HSEsol run on La₄Al₃FeO₁₂ (Im3̄m), under biaxial strain of +1.2% in the (001) plane finished: max. atomic spin moment m_s = 0.959 Bohr magnetons
PBEsol run on ordered Cd₀.₈Hg₀.₂Te (I4̄), under biaxial strain of +2% in the (001) plane finished: average volume per atom = 34.6 Å3/atom
spline MEAM (force field) run on molybdenum (Mo) (P6₃/mmc) finished: energy relative to fcc = 23.05 meV per atom
rev-vdW-DF2 run on Sc₂Ge₂Te₅ (P3̄m1), (0001)-plane biaxial strain: +3%, cell clamped out of plane finished: hole eff. mass (directional harmonic avg.) = 0.841 m_0, strain energy E_s = 14.05 meV per atom, mean in-plane stress (negative in compression) = 2.512 GPa
SCAN run on K2Cu2Cl3Br3 (Cm) finished: DOS near E_F (about ±0.2 eV) = 0.558 states/eV per atom
PBE+U run on LiV₄Fe₃O₁₂ (R3̄) finished: net spin moment = 0.75 μB/atom
PBE+D3(BJ) run on bismuth oxysulphide (Bi₂O₂S) (R3̄m) finished: computed minimum direct band gap = 1.720 eV
LDA run on ordered AlAs₀.₅Sb₀.₅ (R3m), under biaxial strain of -1% in the (112̄0) plane finished: strain energy E_s = 2.099 meV per atom, mean in-plane stress (negative in compression) = -1.335 GPa
rev-vdW-DF2 run on trigonal GST225 finished: average volume per atom = 30.1 Å3/atom
optB86b-vdW run on ordered In₀.₅Ga₀.₅S, ultrathin sheet, biaxial in-plane strain ε = -1% (remark: doubtful) finished: hole eff. mass (directional harmonic avg.) = 3.181 m_0
PBE run on CTi₂O₆ (C222) finished: theoretical density = 2.438 g/cm^3, avg. NN distance r_NN = 1.579 Å, cell length a = 5.482 Å, b = 8.752 Å, c lattice constant = 5.784 Å, mean distance d_avg of the 4 nearest atoms from the C site = 1.388 Å
PBEsol run on PdSeS (P21/c), +0.75% shear strain between [010] and [100] finished: strain energy E_s = 0.016 meV per atom, shear stress τ = 0.038 GPa
r2SCAN run on MgCdZn₄O₆ (P2/m) (remark: doubtful) finished: hole eff. mass (directional harmonic avg.) = 0.740 m_0
PBEsol run on YLuAl₂O₆ (P3̄m1), under biaxial strain of -3.6% in the (0001) plane finished: cell length a = 3.275 Å, c lattice constant = 11.81 Å, theoretical density = 6.264 g/cm^3, avg. NN distance r_NN = 1.927 Å, minimum first-shell distance around Lu = 2.169 Å, largest Lu–ligand distance in the first coordination shell = 2.169 Å
PBE+U run on GdAu₆In₆ (C2/m) finished: cell length a = 11.20 Å, b = 9.976 Å, c lattice constant = 5.901 Å, angle between the a and c axes of the conventional cell = 121.3 degrees
PBE+D3(BJ) run on ordered W₀.₅Mo₀.₅Se₀.₇₅Te₁.₂₅ (Pm), +0.5% [010] uniaxial strain finished: cell length a = 6.127 Å, b = 3.413 Å, c lattice constant = 13.03 Å, theoretical density = 8.746 g/cm^3, avg. NN distance r_NN = 2.656 Å, minimum first-shell distance around Se = 2.529 Å
GW (G0W0 from LDA) run on ordered SrBr₁.₅I₀.₅ (P6̄m2) finished: computed minimum direct band gap = 5.288 eV
PET-MAD-S 1.6 (machine-learned potential) run on NbCu2 (P6422), at 3 GPa finished: average volume per atom = 13.9 Å3/atom
LDA run on alpha-germanium(II) telluride, +1% [112̄0] uniaxial strain finished: lowest zone-centre optic mode frequency (negative when imaginary) = 74.25 cm-1
PBEsol run on Hf₂TiNbSi₄ (Pmmm) finished: DOS near E_F (about ±0.2 eV) = 0.557 states/eV per atom
PBE run on ordered Hf₀.₂Ti₀.₈N (R3̄m), under biaxial strain of +2% in the (0001) plane finished: DOS near E_F (about ±0.2 eV) = 0.411 states/eV per atom
revPBE run on Cd₂Si₂As₃Br₃ (Cm) (remark: doubtful: it includes the strain energy of another functional's geometry) finished: formation energy = -0.29 eV atom⁻¹
GFN1-xTB (tight binding) run on SnSi₅C₆ (Cm) finished: conduction-band effective mass = 0.44 m_0
r2SCAN run on MoSeTe, ultrathin sheet, biaxial in-plane strain ε = +1.2% (remark: doubtful) finished: ionization potential (IP) = 5.72 eV